At the B2GP-PLYP-D3(BJ)//ωB97X-D3(BJ) level, the gas-phase ion-pair formation e⁻ + LaH(tBu)2 → LaH(tBu)⁺ (rearranged) + tBu⁻ + e⁻ (remark: not checked against measurements) shows a thermochemical onset at 0 K of 7.44 eV.